TaNbN (space group P4/nmm, #129)
functional: DFT (PBEsol)
formation energy from the elements: -0.8 eV per atom

K₂RhO₂F (space group P3̄m1, #164)
functional: DFT (r2SCAN)
formation energy from the elements: -1.8 eV per atom

Re₂Se₃Te (space group P6̄m2, #187)
functional: rMS-RPBEl
remark: doubtful: it includes the strain energy of another functional's geometry
formation energy from the elements: 0.1 eV per atom

TaAu₂Cu (space group P4/mmm, #123)
functional: DFT (r2SCAN)
formation energy from the elements: -0.1 eV per atom

ReMoS₃Te (space group P3m1, #156)
functional: r2SCAN+D3(BJ)
formation energy from the elements: -0.6 eV per atom

MnLi₅ (space group Cmmm, #65)
functional: AM05
remark: not the ground state; doubtful: it includes the strain energy of another functional's geometry
formation energy from the elements: 0.3 eV per atom

In3GaPAs3 (space group P3m1)
functional: DFT (r2SCAN)
formation energy from the elements: -0.4 eV per atom

La2PSe (space group R-3m)
functional: r2SCAN+D3(BJ)-ATM
formation energy from the elements: -2.1 eV per atom